DFT results

BLYP gives the TaPd8 (1 0 0) surface in I4/mmm (16.5 Å film) (remark: doubtful: it includes the strain energy of another functional's geometry) a surface energy per unit area of 1.2 J m-2.
AM05 gives the Ca2PbSnO6 (0 1 0) surface in P21/c (8.7 Å film) an ionization energy of 5.9 eV.
PET-OMat-S (machine-learned potential) predicts that NbMo in Fd-3m has a heat of formation of -0.1 eV atom⁻¹.
LDA (VWN) predicts that a W-for-vanadium substitution in AlB2-type VB2 in P6/mmm (1 in 8) has a DOS within ~0.4 eV of EF of 0.407 states/eV per atom.
HSE06 hybrid DFT predicts that the VGe2O6 (0 0 1) surface in C2/c (5.2 Å film) (remark: doubtful) has an ionization energy of 6.1 eV.
r2SCAN meta-GGA predicts that the full-Heusler MnRu2Sn (1 1 0) surface (4.3 Å film) (remark: not the ground state; doubtful) has a net spin moment of 0.5 μB/atom.
EAM (force field) gives Fe8Pt in I4/mmm an atomic volume of 12 A^3/atom.
HISS predicts that a neutral Hf vacancy (site 1 of 2) in Hf4CuGaC2 in P-6m2 (32-atom cell) has a DOS within ~0.4 eV of EF of 0.375 states/eV per atom.